Ga in place of Al or In at the interface of In0.5Al0.5As on InP(001), 1.43×10¹⁴ per cm²
functional: r²SCAN
segregation energy (from the interior of InP): -0.03 eV
segregation energy (from the interior of In0.5Al0.5As): -0.07 eV
partition energy (inside In0.5Al0.5As less inside InP): 0.04 eV
shift of the band offsets (In0.5Al0.5As less InP): 0.00 eV

H as an interstitial at the interface of AlN on GaN(0001), 2.85×10¹⁴ per cm²
functional: r²SCAN
segregation energy (from the interior of GaN): -0.01 eV
segregation energy (from the interior of AlN): 0.00 eV
partition energy (inside AlN less inside GaN): -0.01 eV
shift of the band offsets (AlN less GaN): -0.15 eV

C in place of Si at the interface of SiO2 on Si(001), abrupt model, 1.69×10¹⁴ per cm²
functional: r²SCAN
remark: an idealized interface; this method failed its lab check
segregation energy (from the interior of Si): -0.86 eV
potential step from the dopant (rise of SiO2's bands against Si's): -0.05 eV

Hf dopant on the interfacial Ni site of the NiSi(100)/Si(111) contact, 1.3×10¹⁴ per cm²
functional: r²SCAN
remark: another sort of site lies lower; the contact is strongly strained; an idealized interface; this method failed its lab check
segregation energy (from the interior of NiSi): -1.06 eV

In substituting for Ge or Si at the Ti5Si3(0001)/Si0.5Ge0.5(111) interface, 0.63×10¹⁴ per cm²
functional: r²SCAN
remark: another sort of site lies lower; the contact is strongly strained; an idealized interface; this method failed its lab check
segregation energy (from the interior of Si0.5Ge0.5): -1.29 eV
segregation energy (from the interior of Ti5Si3): -1.64 eV

Sb in place of Si at the interface of β-Si3N4 on Si(111), 1.95×10¹⁴ per cm²
functional: r²SCAN
remark: a nearly equal site gives another shift; an idealized interface; this method failed its lab check
segregation energy (from the interior of Si): -0.45 eV
segregation energy (from the interior of β-Si3N4): -6.02 eV
partition energy (inside β-Si3N4 less inside Si): 5.57 eV
potential step from the dopant (rise of Si3N4's bands against Si's): -0.02 eV

interfacial H interstitial, NiGe(001) on Ge(001), 1.03×10¹⁴ per cm²
functional: HSE06
remark: the contact is strongly strained; an idealized interface; the same calculation in r2SCAN failed its lab check
segregation energy (from the interior of Ge): -1.71 eV
segregation energy (from the interior of NiGe): -0.83 eV
partition energy (inside NiGe less inside Ge): -0.88 eV

F_i at the SiO2/Si(001) interface (rough interface model), 0.84×10¹⁴ per cm²
functional: r²SCAN
remark: another sort of site lies lower; an idealized interface; this method failed its lab check
segregation energy (from the interior of Si): -1.52 eV
potential step from the dopant (rise of SiO2's bands against Si's): -0.13 eV

Y dopant on the interfacial Ti site of the TiSi(001)/Si(111) contact, 1.95×10¹⁴ per cm²
functional: r²SCAN
remark: the contact is strongly strained; an idealized interface; this method failed its lab check
segregation energy (from the interior of TiSi): -0.72 eV

type-B CoSi2(111)/Si(111) interface with Sb substituted for Si, 1.95×10¹⁴ per cm²
functional: r²SCAN
remark: the contact is strongly strained; a lone dopant may differ; an idealized interface; this method failed its lab check
segregation energy (from the interior of Si): -0.84 eV
segregation energy (from the interior of CoSi2): -1.15 eV
partition energy (inside CoSi2 less inside Si): 0.30 eV

Cu interstitial at the interface between Ge and the Si(110) substrate, 0.8×10¹⁴ per cm²
functional: r²SCAN
remark: another sort of site lies lower
segregation energy (from the interior of Si): 0.03 eV
segregation energy (from the interior of Ge): -0.39 eV

Li as an interstitial at the interface of Si0.5Ge0.5 on Ge(001), 0.78×10¹⁴ per cm²
functional: r²SCAN
remark: the alloy is an ordered stand-in
segregation energy (from the interior of Ge): -0.03 eV
segregation energy (from the interior of Si0.5Ge0.5): 0.10 eV

chlorine at an interfacial interstitial position in the NiSi(212)/Si(001) contact, 0.56×10¹⁴ per cm²
functional: r²SCAN
remark: another sort of site lies lower; the contact is strongly strained; an idealized interface; this method failed its lab check
segregation energy (from the interior of Si): -2.08 eV
segregation energy (from the interior of NiSi): -4.27 eV

Tl in place of Ge or Si at the interface of Si0.5Ge0.5 on Si(001), 1.69×10¹⁴ per cm²
functional: r²SCAN
remark: the alloy is an ordered stand-in
segregation energy (from the interior of Si): -0.24 eV
segregation energy (from the interior of Si0.5Ge0.5): 0.05 eV
partition energy (inside Si0.5Ge0.5 less inside Si): -0.29 eV

W dopant on the interfacial Ni site of the NiGe(101)/Ge(111) contact, 0.9×10¹⁴ per cm²
functional: r²SCAN
remark: an idealized interface; this method failed its lab check
segregation energy (from the interior of NiGe): -0.64 eV
shift of the electron barrier (doped less clean): 0.02 eV

Ge-for-Al or Ge-for-Ga substitution at the heterointerface of Al0.25Ga0.75N on (0001)-oriented GaN, 0.95×10¹⁴ per cm²
functional: r²SCAN
segregation energy (from the interior of GaN): 0.05 eV
segregation energy (from the interior of Al0.25Ga0.75N): -0.07 eV

Pt substituting for Co at the type-B CoSi2(111)/Si(111) interface, 1.95×10¹⁴ per cm²
functional: r²SCAN
remark: the contact is strongly strained; an idealized interface; this method failed its lab check
segregation energy (from the interior of CoSi2): 0.47 eV

Pt/GaN junction, Pt(001) on GaN(0001), with P_N at the interface, 0.71×10¹⁴ per cm²
functional: r²SCAN
remark: an idealized interface; this method failed its lab check on Si and Ge
segregation energy (from the interior of GaN): -2.27 eV

Zr substituting for Co at the type-B CoSi2(111)/Si(111) interface, 0.65×10¹⁴ per cm²
functional: r²SCAN
remark: another sort of site lies lower; the contact is strongly strained; an idealized interface; this method failed its lab check
segregation energy (from the interior of CoSi2): 0.28 eV

Sc in place of Ni at the interface of NiSi0.5Ge0.5(010) on Si0.5Ge0.5(001), 1.62×10¹⁴ per cm²
functional: HSE06
remark: another sort of site lies lower; a lone dopant may differ; an idealized interface; the same calculation in r2SCAN failed its lab check
segregation energy (from the interior of NiSi0.5Ge0.5): -1.55 eV
shift of the electron barrier (doped less clean): -0.17 eV

fluorine interstitial at the interface between SiO2 and the Si0.75Ge0.25(001) substrate, 1.66×10¹⁴ per cm²
functional: HSE06
remark: another sort of site lies lower; a lone dopant may differ; an idealized interface; this method failed its lab check
segregation energy (from the interior of Si0.75Ge0.25): -1.45 eV

Co in place of Ti at the interface of C49-TiSi2(010) on Si(001), 1.69×10¹⁴ per cm²
functional: HSE06
remark: another sort of site lies lower; the contact is strongly strained; a lone dopant may differ; an idealized interface; the same calculation in r2SCAN failed its lab check
segregation energy (from the interior of C49-TiSi2): -1.68 eV

H as an interstitial at the interface of NiSi2(110) on Si(110), 0.8×10¹⁴ per cm²
functional: r²SCAN
remark: another sort of site lies lower; an idealized interface; this method failed its lab check
segregation energy (from the interior of Si): -1.14 eV
segregation energy (from the interior of NiSi2): -1.22 eV
shift of the electron barrier (doped less clean): -0.02 eV

As in place of Si at the interface of TiSi(001) on Si(111), 0.49×10¹⁴ per cm²
functional: r²SCAN
remark: the contact is strongly strained; an idealized interface; this method failed its lab check
segregation energy (from the interior of Si): -1.11 eV
segregation energy (from the interior of TiSi): -0.69 eV

interstitial H at the Mo(110)/4H-SiC(0001) interface, 0.61×10¹⁴ per cm²
functional: r²SCAN
remark: the contact is strongly strained; the reference site may not be converged; an idealized interface; this method failed its lab check on Si and Ge
segregation energy (from the interior of 4H-SiC): -2.67 eV
segregation energy (from the interior of Mo): -0.87 eV

Cd in place of Al or Ga at the interface of AlN on GaN(0001), 2.85×10¹⁴ per cm²
functional: r²SCAN
segregation energy (from the interior of GaN): -0.07 eV
segregation energy (from the interior of AlN): -0.16 eV
partition energy (inside AlN less inside GaN): 0.09 eV

Sc occupying the Ti site at the junction of C49 TiSi2(021) with Si(110), 1.19×10¹⁴ per cm²
functional: r²SCAN
remark: the contact is strongly strained; an idealized interface; this method failed its lab check
segregation energy (from the interior of C49-TiSi2): -0.82 eV

substitutional La on the Co site at the CoSi2(001)/Si(001) interface (7-fold model), 1.69×10¹⁴ per cm²
functional: HSE06
remark: another sort of site lies lower; the contact is strongly strained; an idealized interface; the same calculation in r2SCAN failed its lab check
segregation energy (from the interior of CoSi2): -5.52 eV

F as an interstitial at the interface of Si0.5Ge0.5 on Si(110), 1.19×10¹⁴ per cm²
functional: HSE06
remark: the alloy is an ordered stand-in
segregation energy (from the interior of Si): -0.06 eV
segregation energy (from the interior of Si0.5Ge0.5): 0.01 eV
partition energy (inside Si0.5Ge0.5 less inside Si): -0.07 eV

Mo in place of Co at the interface of CoSi2(110) on Si(110), 0.8×10¹⁴ per cm²
functional: r²SCAN
remark: another sort of site lies lower; the contact is strongly strained; an idealized interface; this method failed its lab check
segregation energy (from the interior of CoSi2): -0.28 eV

Ge/Si(001) heterostructure with an interfacial Ge or Si atom replaced by Al, 1.69×10¹⁴ per cm²
functional: r²SCAN
segregation energy (from the interior of Si): -0.65 eV
segregation energy (from the interior of Ge): 0.10 eV
partition energy (inside Ge less inside Si): -0.75 eV

interstitial H at the SiO2/Si(001) interface, model with a dimer, 1.69×10¹⁴ per cm²
functional: r²SCAN
remark: an idealized interface; this method failed its lab check
segregation energy (from the interior of Si): -0.79 eV
potential step from the dopant (rise of SiO2's bands against Si's): -0.15 eV